Computed values

[r2SCAN meta-GGA] H at the (21-31) twin boundary in hcp Ru, one solute atom per 0.93 nm² (remark: only its sign was checked against measurements; the host has moments that may be an artifact): Δ(2γ_int) per solute atom in the Rice-Wang model, solute in the as-cleaved position (negative = embrittling) = -0.52 eV, change in ideal work of separation per area, solute remaining where cleavage leaves it = -0.09 J/m^2
[r2SCAN meta-GGA] S solute atom at a CSL interface of Rh(111) and Ti(0001), one solute atom per 1.00 nm², with Ti strained 1.6% and 1.6% to fit a 16:13 surface-cell match at 13.9° rotation (remark: this method missed its lab check; an idealized interface, with no sites tried inside the Ti; a lower, rearranged form isn't counted; the conductor would break within itself first): Rice-Wang change in work of separation per solute atom, solute on the Rh fracture surface (negative if embrittling) = -2.31 eV, ΔW_sep (solute on the Rh fracture surface) = -0.37 J/m^2
[DFT (PBEsol)] P substituting for Ru at the Σ5 (310)[001] symmetric tilt grain boundary in CsCl-type RuAl, one solute atom per 0.84 nm² (remark: not checked against measurements): ΔW_sep per solute atom (Rice-Wang), solute at the most stable site of either fracture surface, negative for embrittlement = -1.64 eV
[RPBE] aluminum at the coincidence-lattice interface between Cu(111) and the C-terminated (-1-1-1) face of cubic 3C-SiC, area per solute 0.72 nm², supercell with 13:9 surface cells, rotation angle 13.9°, in-plane strains in SiC of -1.4% and -1.4% (remark: the same calculation in r2SCAN missed its lab check; an idealized interface, with no sites tried inside the SiC): Rice-Wang change in work of separation per solute atom, solute on the Cu fracture surface (negative if embrittling) = 0.19 eV
[r2SCAN meta-GGA] N interstitial in the (131) twin boundary of TiSi2 with the C54 structure, areal solute density 1/0.73 nm⁻², indices referred to a cell with a < b < c (remark: not checked against measurements): Δ(2γ_int) per solute atom in the Rice-Wang model, solute in the as-cleaved position (negative = embrittling) = -0.84 eV, change in ideal work of separation per area, solute remaining where cleavage leaves it = -0.18 J/m^2, interstitial free-surface segregation energy relative to bulk TiSi2, solute left where the cleavage places it (negative when bound) = -1.83 eV
[r2SCAN meta-GGA] H-doped Σ9 (221)[1-10] symmetric tilt grain boundary in bcc Mo, solute concentration at the boundary of 1 atom/0.89 nm² (remark: only its sign was checked against measurements): ΔW_sep per solute atom (Rice-Wang), solute at the most stable site of either fracture surface, negative for embrittlement = -0.55 eV, ΔW_sep per unit area with the solute on its preferred fracture surface, at the most stable site = -0.10 J/m^2
[r2SCAN meta-GGA] interstitial B at the Σ11 (113)[1-10] symmetric tilt grain boundary in L12 Al3Sc, solute concentration at the boundary of 1 atom/1.11 nm² (remark: not checked against measurements): Δ(2γ_int) per solute atom in the Rice-Wang model, solute in the as-cleaved position (negative = embrittling) = 0.32 eV, change in ideal work of separation per area, solute remaining where cleavage leaves it = 0.05 J/m^2, interstitial free-surface segregation energy relative to bulk Al3Sc, solute left where the cleavage places it (negative when bound) = -1.20 eV
[r2SCAN meta-GGA] O-doped Σ3 (112)[1-10] symmetric tilt grain boundary in bcc W, solute concentration at the boundary of 1 atom/0.74 nm² (remark: only its sign was checked against measurements): ΔW_sep per solute atom (Rice-Wang), solute at the most stable site of either fracture surface, negative for embrittlement = -3.69 eV, ΔW_sep per unit area with the solute on its preferred fracture surface, at the most stable site = -0.80 J/m^2
[RPBE] Cu at the coincidence interface of Ru(0001) with bcc Ta(110), one solute atom per 0.76 nm², matched at 6:5 surface cells, rotated by 19.5°, Ta strained by 0.2% and -1.8% (remark: the same calculation in r2SCAN missed its lab check; an idealized interface, with no sites tried inside the Ta; the conductor would break within itself first): Rice-Wang change in work of separation per solute atom, solute on the Ta fracture surface (negative if embrittling) = -0.69 eV
[RPBE] NiAl(110)/3C-SiC(111) CSL heterointerface (Si-terminated SiC) with interstitial B, area per solute 1.16 nm², supercell with 10:14 surface cells, rotation angle 10.9°, in-plane strains in SiC of 1.4% and -0.6% (remark: the same calculation in r2SCAN missed its lab check; an idealized interface, with no sites tried inside the SiC; a lower, rearranged form isn't counted): solute-induced change in the work of separation per solute atom in the Rice-Wang model, solute on the NiAl side after fracture (negative = embrittling) = 0.48 eV
[DFT (PBEsol)] P on the Ni site at the (110) twin boundary in MnP-type NiSi, solute concentration at the boundary of 1 atom/0.68 nm² (remark: not checked against measurements; the fracture surfaces are metastable): ΔW_sep per solute atom (Rice-Wang), solute at the most stable site of either fracture surface, negative for embrittlement = -2.68 eV
[r2SCAN meta-GGA] interstitial N at the coincidence interface of B20 CoSi(001) with Ru(0001), one solute atom per 0.96 nm², with Ru strained 2.5% and -1.4% to fit a 5:15 surface-cell match at 11.6° rotation (remark: this method missed its lab check; an idealized interface, with no sites tried inside the Ru; the host has moments that may be an artifact; the interface was relaxed in a higher electronic state; the conductor would break within itself first): Rice-Wang change in work of separation per solute atom, solute on the Ru fracture surface (negative if embrittling) = -2.16 eV, ΔW_sep (solute on the Ru fracture surface) = -0.36 J/m^2